DFT results

RPBE at r2SCAN's lattice predicts that interstitial H next to interstitial N in wurtzite AlN (P63mc) (charge -2, Cs symmetry) has a ⟨d(H–Al)⟩ (defect H, 2 neighbors, 72-site cell, 1 k-point) of 1.759 Å and a N-N bond distance at the defect in a 72-site cell with one k-point of 1.557 Å.